Simulation summary

Q: What does DD-PBE0 on HSE06 geometries give for the Pt<sub>Si</sub>-S<sub>Si</sub> associate in diamond cubic silicon (charge 0, spin 1, about C3v symmetry, nucleus: Si with 4 Si at 2.35 to 2.36 Å, 6.05 Å from the atom with the most spin, mean of 3 alike) (remark: the ground state is unsure; sensitive to the k-mesh)?
A: The Voronoi atomic spin population ρ is 0.013 electrons.

Q: What does transition-state theory on PBEsol with r2SCAN+rVV10's prefactor give for a lone W atom adsorbed on Mo(110) with both in-plane lattice constants expanded by 1.5% (remark: not checked against measurements)?
A: The per-path rate constant for hopping in the lowest-barrier direction at 25 °C is 0.75 s⁻¹, the per-path rate constant for hopping in the lowest-barrier direction at 100 °C is 220 s⁻¹, the per-path rate constant for hopping in the lowest-barrier direction at 250 °C is 150000 s⁻¹ and the per-path rate constant for hopping in the lowest-barrier direction at 400 °C is 5.3e+06 s⁻¹.

Q: What does r2SCAN meta-GGA give for the B<sub>Al</sub>-Sc<sub>Al</sub> associate in 2H-aluminum nitride (net charge 0 e) (remark: such values missed their lab check)?
A: The N 1s binding energy shift relative to defect-free bulk in the initial-state approximation (single atom 1.0 Å from the defect centre) is 0.05 eV, the initial-state N 1s core-level binding-energy shift relative to the perfect crystal (single atom 2.3 Å from the defect center, lower value of the 2 inequivalent sites at that distance) is 0.29 eV, the initial-state N 1s core-level binding energy shift relative to the pristine crystal for an atom 2.3 Å from the defect center (higher value of 2 inequivalent site types at that distance) is 0.38 eV, the initial-state N 1s core-level binding-energy shift relative to the perfect crystal (single atom 2.6 Å from the defect center, lower value of the 2 inequivalent sites at that distance) is -0.28 eV, the initial-state N 1s core-level binding energy shift relative to the pristine crystal for an atom 2.6 Å from the defect center (higher value of 2 inequivalent site types at that distance) is -0.13 eV and the N 1s binding energy shift relative to defect-free bulk in the initial-state approximation (single atom 3.1 Å from the defect centre) is 0.30 eV.

Task: estimate the ωB97M-V/C-PCM//B3LYP-D4 result for the wet-etch step in which aqueous F⁻ breaks the Si-Ge bond of the SiGe cluster model Si(GeH<sub>3</sub>)(OH)<sub>2</sub>-GeH<sub>3</sub> (microsolvated by 4 extra waters, 1 mol/L etchant, associative route) (remark: this method missed its lab check).
Answer: relative free energy of the product complex (PC) at 25 °C, with the sum of the isolated reactants set to zero -79.1 kJ/mol

Task: estimate the GGA-PBEsol result for tetragonal P42/nmc ZrO<sub>2</sub> with Gd substituting 12.5% of the cation sites and charge-compensating vacancies on 3.12% of the O sites (film constrained in plane to the (001) net of the polar phase, biaxially strained by 0%, own lowest-energy orientation, alloy modeled by one Zr<sub>28</sub>Gd<sub>4</sub>O<sub>62</sub> SQS) (remark: the same calculation in r2SCAN+rVV10 missed its lab check; a more distorted form of the stress-free polar phase is lower; the tetragonal cell is distorted, and is tetragonal only on average).
Answer: ΔE relative to the polar Pca2_1 film -25.2 meV per formula unit

Task: estimate the r2SCAN meta-GGA result for the recoil ejection of GaCl from the surface of restructured form of amorphous InGaZnO<sub>4</sub> with OH, subsequently with OH swapped for Cl at 5.2/nm² (kick along the outward normal to the group GaCl as a whole with ligands that it shared with its neighbours, which has 3 Ga-O and 1 Cl-In bonds to the surface and whose Ga lies 3.27 Å below the highest atom, 1.16 nm² cell at 0 K) (remark: not checked against measurements; a learned potential made the glass).
Answer: E<sub>removal</sub> (neutral GaCl to infinite separation, unrelaxed) 8.63 eV

Task: estimate the binary-encounter-Bethe (BEB) theory on G0W0 levels//ωB97X-D3(BJ) result for gaseous SiClI3 (name: chlorotriiodosilane) (remark: not checked against measurements).
Answer: peak position of the electron-impact ionization cross section 56 eV

Q: What does PBEsol + non-self-consistent spin-orbit coupling on rescaled r2SCAN geometries give for a free-standing 3.95 nm thick (111) film of Rh (space group Fm-3m) (18 atomic layers, 300 K, current along [10-1]) (remark: not checked against measurements; functionals differ widely on its moments)?
A: The width-normalised Sharvin conductance G<sub>Sh</sub>/W is 93.1 G₀/nm, the ballistic conductance normalised to cross-sectional area is 1.84 ×10¹⁵ S/m², the (G<sub>bal</sub>/A)/(G<sub>bal</sub>/A)_bulk is 0.804 and the conductivity normalised by its bulk value at the same constant τ is 0.667.

Task: estimate the r2SCAN meta-GGA result for hexagonal boron nitride (BN) (space group P6<sub>3</sub>mc) (wurtzite, (10-10)[-12-10] shear, all other stress components relaxed) (remark: on a coarse k-mesh that may miss the band edges).
Answer: bandgap at the r2SCAN peak stress 3.45 eV

Q: What does r2SCAN+rVV10//rev-vdW-DF2 give for the reaction SiH3CH3* → SiH2CH3* + H* on Si-terminated C54-TiSi2(111) precovered with 4.4 CH3CH(CH3)O per nm² (1.36 nm² cell) (remark: the same calculation in rev-vdW-DF2 missed its lab check on clean surfaces' barriers; the layer has a lower arrangement that the search missed; the saddle has no imaginary mode on a rigid slab; the surface itself rearranges; counts from the reactant's rearranged layer; the top may be too high, as its layer is in a higher form than the reactant's; the search may have missed a lower arrangement of the layer; a reactant or product has no intact minimum)?
A: The E<sub>TS</sub> relative to the gas-phase reactant is 0.97 eV.

Q: What does r2SCAN meta-GGA give for S trapped at a vacancy of Mo in cubic trimolybdenum silicide (Mo<sub>3</sub>Si) (space group Pm-3n) (S coordinated by 6 Mo and 3 Si)?
A: The minimum S-Mo distance is 2.37 Å, the minimum S-Si distance is 2.39 Å and the d(S–V_Mo) with the vacancy at the nearest ideal Mo site is 0.69 Å.

Q: What does harmonic transition-state theory on RPBE//rev-vdW-DF2 give for the reaction Ru(cod)(CO)3* → Ru(cod)(CO)2* + CO* on Ru(0001) precovered with 1.3 cod per nm² (1.59 nm² cell, cod: 1,5-cyclooctadiene) (remark: an adsorbed state may be short-lived; no saddle, as the path falls straight to the products; may be too fast, as any rise to the separated fragments isn't counted)?
A: The log10 k<sub>fwd</sub> (s⁻¹) at 200 °C is 13.0, the log10 k<sub>fwd</sub> (s⁻¹) at 300 °C is 13.1 and the log10 k<sub>fwd</sub> (s⁻¹) at 400 °C is 13.1.

Q: What does HSE06 hybrid DFT give for F on O's site next to F on O's site in α-Al2O3 (space group R-3c) (charge +1, spin 1/2, about C2 symmetry, nucleus: O with 4 Al at 1.86 to 2.03 Å, 1.86 Å from the atom with the most spin, mean of 2 alike) (remark: this charge is never the stable one)?
A: The isotropic part of the ¹⁷O hyperfine tensor is -64.2 MHz, the A<sub>dip</sub>(¹⁷O) (A∥ = A<sub>iso</sub> + 2A_dip) is -4.20 MHz, the ¹⁷O C<sub>Q</sub> is 2.72 MHz, the quadrupolar asymmetry parameter η<sub>Q</sub> is 0.46, the Voronoi atomic spin population ρ is 0.036 electrons and the atomic s spin population ρ<sub>s</sub> (PAW sphere) is 0.007 electrons.

Q: What does DD-r2SCAN give for Ti<sub>Hf</sub> in HZO (HfZrO<sub>4</sub>) (space group Pc) (overall spin moment 0 μB when the defect charge is 0, 1 μB when it is -1)?
A: The (0/-1) defect level above the top of the valence band is 3.98 eV and the (0/-1) defect level below the bottom of the conduction band is 2.35 eV.

Q: What does r2SCAN meta-GGA give for Ga at the Σ5 (310)[001] symmetric tilt grain boundary in fcc Al (one solute atom per 1.01 nm²) (remark: not checked against measurements)?
A: The energy change on moving the solute from a substitutional site in bulk Al to the free-surface site where cleavage leaves it is -0.55 eV.

Task: estimate the r2SCAN+rVV10 result for Cd<sub>Ga</sub> in cubic gallium antimonide.
Answer: net atomic charge of Cd from Bader analysis, defect charge state -1 0.26 e

Task: estimate the r2SCAN+rVV10 result for a Janus WSSe homobilayer with atomic sequence Se-W-S-S-W-Se and stacking sequence AbA BcB from bottom to top (biaxially strained by -2%, stacking written from the bottom layer up, anion sites capitalized) (remark: not checked against measurements).
Answer: bottom-to-top interlayer electron transfer Δn 1.78 ×10¹² cm⁻²

Task: estimate the LAK on r2SCAN geometries result for an H atom (neighbours Ga at 1.59 Å (which has 3 O), Ga at 2.14 Å (2 O); nearest O at 2.64 and 2.78 Å) at an O vacancy holding one H (charge -1; as H on metal; the missing O was bonded to 2 Ga and 1 Zn; nearest metals Ga at 1.8 Å, Ga at 1.8 Å, Zn at 2.4 Å, Zn at 3.0 Å and Zn at 3.3 Å) in amorphous oxide of Ga and Zn in the atomic ratio 1:1 (remark: such values missed their lab check, which had only other elements; a learned potential made the glass; metals trap two of the electrons).
Answer: quadrupolar coupling C_Q(²H) 0.081 MHz and η<sub>Q</sub> 0.04

Q: What does r2SCAN meta-GGA give for an O atom (bonded to 4 In; 3.31 Å from the defect) at an O vacancy (charge +2; the missing O was bonded to 3 In; nearest metals In at 2.2 Å, In at 2.3 Å, In at 2.5 Å, In at 3.4 Å and In at 3.4 Å) in amorphous oxide of In and Ga in the atomic ratio 2:1 (remark: not checked against measurements; a learned potential made the glass; without the cell's charged background, about 0.2 eV higher per unit of positive charge; with the core hole its sign may differ)?
A: The initial-state ΔBE(O 1s) vs. the O mean in the defect-free film is 0.15 eV and the O 1s binding energy shift without final-state effects, relative to the same atom in the absence of the defect is 0.25 eV.

Task: estimate the HSE06 hybrid DFT result for a vacancy of Te next to a vacancy of Te in ZnTe (space group F-43m) (in its lowest form at each charge) (remark: not checked against measurements).
Answer: (+2/0) defect level above the top of the valence band 1.15 eV, pressure coefficient of ε(+2/0) − E<sub>V</sub> -139 meV/GPa and pressure derivative of the (+2/0) level depth below the conduction-band minimum 249 meV/GPa

Task: estimate the rev-vdW-DF2 result for the reaction Ni(CH3CH(CH2)CH3)Cl* → Ni(CH3C(CH2)CH3)Cl* + H* on Al-terminated NiAl(100) (remark: this method missed its lab check; the barrier may be too low, as DFT didn't follow the whole path).
Answer: activation barrier relative to the adsorbed reactant 0.32 eV

Task: estimate the harmonic transition-state theory on optB88-vdW//rev-vdW-DF2 result for the reaction CHCHCHCHCCH* + O* → CHCHCCHCCH* + OH* on the Ir(100) surface (remark: the same calculation in rev-vdW-DF2 missed its lab check on barriers).
Answer: log10 of the forward reaction rate per site in s⁻¹ at unit coverages and 200 °C -0.3, log10 of the forward reaction rate per site in s⁻¹ at unit coverages and 300 °C 2.0, log10 of the forward reaction rate per site in s⁻¹ at unit coverages and 400 °C 3.6 and common logarithm of the rate constant of the back reaction in s⁻¹ per site, at 300 °C and unit coverages 1.0

Task: estimate the PBEsol on HSE06 geometries result for an N dangling bond (backed by two Si) with O in place of the N (charge 0; 3.6 Å into the amorphous Si4O5N2 from the interface; nearest its centre are O at 0.0 Å, Si at 1.6 Å and Si at 1.6 Å) in a stack of Si<sub>4</sub>O<sub>5</sub>N<sub>2</sub>-covered Si(001) (remark: atoms' shifts narrowly missed their lab check; one small model of the interface).
Answer: initial-state O 1s binding energy shift due to the defect, for a single atom 3.6 Å from the defect centre 0.04 eV and initial-state Si 2p binding energy shift due to the defect, for a single atom 3.7 Å from the defect centre 0.03 eV

Task: estimate the detailed balance with unit sticking on optB88-vdW//rev-vdW-DF2 result for Ru(acac)2(CO)2 adsorbed on Al/Ru-terminated RuAl(110) (acac: acetylacetonate) (remark: the same calculation in rev-vdW-DF2 missed its lab check on binding energies).
Answer: log₁₀ of the desorption rate coefficient in s⁻¹ at 200 °C -10.6, log₁₀ of the desorption rate coefficient in s⁻¹ at 300 °C -4.9 and log₁₀ of the desorption rate coefficient in s⁻¹ at 400 °C -0.9